- TiSiO4 in F-43m: GGA-PBEsol direction-averaged optical dielectric constant 2.597, orientationally averaged refractive index in the long-wavelength limit 1.612, birefringence n∥ − n⊥ relative to the optic axis 0.000
- anatase (TiO2): GGA-PBEsol arithmetic mean of the Voigt and Reuss shear moduli 57.14 GPa, Young's modulus (Voigt–Reuss–Hill average) 155.8 GPa, elastic modulus C11 358.2 GPa, elastic modulus C12 153.9 GPa, elastic modulus C13 148.9 GPa [measured: TiO2 (phase not stated): shear modulus = 115 GPa; TiO2 (rutile, P42/mnm): Young's modulus = 293 GPa (isotropic average)]
- SrAlSiH in P3m1, -1.5% biaxial strain in the (0001) plane: GGA-PBEsol arithmetic mean of the Voigt and Reuss shear moduli 44.94 GPa, Young's modulus (Voigt–Reuss–Hill average) 108.1 GPa, elastic modulus C11 165.1 GPa, elastic modulus C12 51.01 GPa, elastic modulus C13 28.52 GPa
- ScInN2 in R3m, +1.6% biaxial strain in the (0001) plane: GGA-PBEsol arithmetic mean of the Voigt and Reuss shear moduli 47.06 GPa, Young's modulus (Voigt–Reuss–Hill average) 125.9 GPa, elastic modulus C11 216.5 GPa, elastic modulus C12 100.0 GPa, elastic modulus C13 81.15 GPa
- TaRhCo2 in P4/mmm: GGA-PBEsol (remark: without LO-TO splitting) highest phonon wavenumber at q = 0 (without LO–TO splitting) 258 cm⁻¹
- rock-salt SrSe in Fm-3m, +4.5% shear strain between [001] and [110]: GGA-PBEsol longitudinal acoustic velocity (polycrystalline average) 4.256 km s⁻¹, S-wave velocity of the polycrystalline material 2.502 km s⁻¹, elastic Debye temperature θD 266.6 K
- Ta2VWC2 in P3m1: revPBE electronic density of states near the Fermi level (within about 0.2 eV) 0.421 states/eV per atom
- CuRh3 in Pm-3m: PET-OMAD-S (machine-learned potential) S-wave velocity of the polycrystalline material 2.949 km s⁻¹, elastic Debye temperature θD 417.2 K